We ran rev-vdW-DF2 on NbTa2Mo (space group Fm-3m) and found that its V/N is 17 A^3/atom.

When RuIr7 (space group Fm-3m) is calculated with PET-OMAD-S (machine-learned potential), the lowest zone-centre optic mode frequency (negative when imaginary) is 119.3 cm-1.

When rhombohedral BiFeO$_{3}$ (space group #161) (+1% biaxial strain in the (10-10) plane) is calculated with r²SCAN+rVV10, the maximum atom-resolved spin moment is 3.876 μ_B, the E$_{strain}$ is 1.099 meV/atom and the average in-plane stress (σ$_{xx}$ + σ$_{yy}$)/2 (tensile > 0) is 1.408 GPa. Experimentally, unstrained BiFeO3 (R3c) has an ordered moment of 3.75 μB (for Fe).

When AlB$_{3}$N$_{4}$ (space group #8) (+1.6% uniaxial strain along [100], other dimensions held) is calculated with HSE06+BSE, the binding energy of the lowest Q = 0 exciton is 0.397 eV, the lowest dipole-allowed exciton energy is 4.018 eV and the BSE refractive index at 589 nm is 2.270.

We ran r²SCAN+SOC on Cs$_{3}$K$_{2}$AgSb$_{2}$ (space group #166) and found that its electron effective mass m* is 0.21 m₀.

We ran mTASK on SbP3 (space group P1) and found that its DOS within ~0.4 eV of E$_{F}$ is 0.136 states/eV per atom.

When ordered Mg$_{0.4}$Hg$_{0.2}$Zn$_{0.4}$Te (space group #160) (at 0.5 GPa) is calculated with PBEsol+D3(BJ), the V/N is 30 A^3/atom.

We ran DFT (r2SCAN) on TlIn4IBr4 (space group Imm2) and found that its average ε$_{∞}$ is 5.806 and its direction-averaged n(0) is 2.409.